Simulation summary

Task: estimate the DFT-r2SCAN result for substitutional Cd on the Sn site in SnIn6 (R-3) (1 in 5) (remark: doubtful: it includes the strain energy of another functional's geometry).
Answer: substitution energy 0.0 eV

Q: What does DFT-r2SCAN give for a neutral I interstitial in KICl2 (R-3m) (28-atom cell, from the pure elements)?
A: The defect formation energy is 0.6 eV.

Q: What does DFT (LDA) give for O substituting for N (site 2 of 3) in Ti8Al2C3N3 (P3m1) (16.7% O)?
A: The density of states within about 0.4 eV of the Fermi level is 0.417 states/eV per atom.

Task: estimate the TASK result for a (11-20)-oriented MgCa2O3 surface (P-3m1) (8.1 Å film) (remark: doubtful).
Answer: calculated band gap 3.4 eV

Task: estimate the HISS result for the (010) surface of Zr2CoGe (P21/m) (11.2 Å film).
Answer: work function 3.7 eV

Q: What does DFT-HSE06 give for the (110) surface of Y5PdAl4 (P4/mmm) (5.0 Å film)?
A: The density of states within about 0.2 eV of the Fermi level is 0.606 states/eV per atom.

Q: What does DFT-r2SCAN give for O substituting for F in Hg3S2F2 (I213) (6.25% O)?
A: The lattice constant a is 8.185 Å, the mean distance from the doped site to its 3 nearest neighbours is 2.318 Å and the change in volume per atom is 0.079 %.

Q: What does DFT (LDA) give for Sn3V2Se10 (C2/m)?
A: The density of states within about 0.4 eV of the Fermi level is 0.590 states/eV per atom, the spin polarisation near the Fermi level is 44.10 % and the largest spin moment on one atom is 0.883 μB.

Task: estimate the PET-OMat-S (machine-learned potential) result for ordered Zr0.5Ti0.5NbN2 (P3m1).
Answer: shear modulus (Hill average) 135.8 GPa, Young's modulus (Hill average) 350.2 GPa, elastic constant C11 492.7 GPa, elastic constant C12 182.2 GPa, elastic constant C13 153.7 GPa and elastic constant C33 527.6 GPa

Task: estimate the DFT-PBEsol result for a (11-20)-oriented ordered Ga0.75Al0.25P0.5Sb0.5 surface (P3m1) (4.1 Å film).
Answer: surface energy 0.5 J/m2

Q: What does DFT-HSE06 give for O substituting for C (site 4 of 5) in Ta5TiC5Si (Cm) (6.67% O)?
A: The density of states within about 0.4 eV of the Fermi level is 0.291 states/eV per atom.

Task: estimate the PET-MAD-S 1.6 (machine-learned potential) result for substitutional Pd on the Ta site in GaTa2C MAX phase (1 in 16).
Answer: substitution energy 2.0 eV

Task: estimate the BEEF-vdW result for substitutional Cl on the Br site (next to 3 Mn) in a sheet of Mn2PbBr6 (1 in 18).
Answer: calculated widest gap near the Fermi level 1.996 eV and calculated gap between filled and empty levels 1.996 eV

Q: What does DFT-PBEsol give for ordered BaPb3Se2.5S1.5 (I4/mmm)?
A: The calculated band gap is 0.7 eV.

Task: estimate the N12 result for substitutional Cu on the Ru site (site 4 of 10) in CoRu5Mo (P3m1) (10% Cu) (remark: doubtful: the cells may be in different spin or electronic states, so their differences needn't come from the stated change).
Answer: density of states within about 0.4 eV of the Fermi level 1.049 states/eV per atom, spin polarisation near the Fermi level 0.34 %, net spin moment of the cell 0.618 μB and largest spin moment on one atom 0.844 μB

Q: What does DFT-r2SCAN give for a (100) film of YNi2Sb2 (about 9 Å thick (on the ordered crystal's own axes), with Pd for the outermost Ni)?
A: The density of states within about 0.2 eV of the Fermi level is 0.560 states/eV per atom.

Task: estimate the PET-OMat-S (machine-learned potential) result for a neutral Mn vacancy in AgMnSnSe4 (Imma) (28-atom cell, from the pure elements).
Answer: defect formation energy 2.3 eV

Q: What does mBEEF give for a sheet of SnB2O3F2 (P31m) (2 layers) (remark: doubtful)?
A: The work function is 11.1 eV.

Task: estimate the DFT-r2SCAN result for a neutral vacancy on the Ta sublattice (site 3 of 4) in NbTa2CN2 (Cm) (36-atom cell, from the pure elements).
Answer: defect formation energy 3.9 eV

Task: estimate the DFT-PBEsol result for a (11-20) film of InMg2N (about 8 Å thick (on the ordered crystal's own axes), with Al for the outermost In) (remark: doubtful).
Answer: density of states within about 0.2 eV of the Fermi level 0.247 states/eV per atom

Task: estimate the DFT-r2SCAN result for Ti2Co3Ga (P-3m1).
Answer: net moment 0.3 μB/atom

Q: What does HISS give for the (100) surface of CrAu8Ag2 (P-1) (9.8 Å film) (remark: not the ground state)?
A: The net moment is 0.4 μB/atom.

Task: estimate the DFT-r2SCAN result for Zr substituting for Ti in HfTiMn4 (F-43m) (1 in 4) (remark: doubtful).
Answer: substitution energy 0.3 eV

Task: estimate the DFT (LDA) result for substitutional Sn on the Al site in AlGaCu4TiSc (P4/mmm) (1 in 4) (remark: doubtful: it includes the strain energy of another functional's geometry).
Answer: substitution energy 0.8 eV